Calculated properties

formula  functional  result
R-3m BaGeF6(01-12) on F-43m GaAs(110)  r2SCAN+rVV10 with HSE06 band edges  valence band step from the substrate to the film -5.96 eV; conduction band step from the substrate to the film 1.29 eV
LaRh2 contact to ZnO(10-10)  r²SCAN  interfacial energy -1.46 J/m^2